Computed values

Formula & Space group & Method & Result \\
\hline
chalcostibite copper antimony disulphide & Pnma, no. 62 & the study of doping limits (r2SCAN+rVV10, against HSE06's band edges) & n-type doping limit below the conduction-band bottom 0.63 eV; p-type doping limit above the valence-band top -0.25 eV \\
CaY$_{3}$ZnInSe$_{8}$ & Pmc2$_{1}$, no. 26 & the study of doping limits (r2SCAN+rVV10, against HSE06's band edges) & n-type doping limit below the conduction-band bottom 0.82 eV; p-type doping limit above the valence-band top 1.05 eV; lower doping limit 0.82 eV \\
CdP$_{2}$ (cadmium diphosphide) & Pna2$_{1}$, no. 33 & the study of doping limits (r2SCAN, against HSE06's band edges) & n-type doping limit below the conduction-band bottom -0.05 eV; p-type doping limit above the valence-band top -0.34 eV; lower doping limit -0.34 eV \\
NaTbS$_{2}$ & R$\bar{3}$m, no. 166 & the study of doping limits (r2SCAN, against HSE06's band edges) & n-type doping limit below the conduction-band bottom -0.40 eV; p-type doping limit above the valence-band top 0.65 eV \\